Calculated properties

At the PBEsol level, KBiTi2O6 (P4/mmm) (at 2.5 GPa) (remark: doubtful) shows a hole mass (harmonic mean over directions) of 1.508 m_e.

At the PBEsol level, a sheet of Cr2PbGeI2 (+1.5% biaxial strain in its plane) shows a largest spin moment on one atom of 3.637 μB.

At the PBEsol level, CuAu-ordered GaInSb₂ shows a volume of 31.5 Å³/atom.

According to LDA, Ga₃Li (Pm3̄m) (under biaxial strain of -0.8% in the (111) plane) has a volume of 15.4 Å³/atom.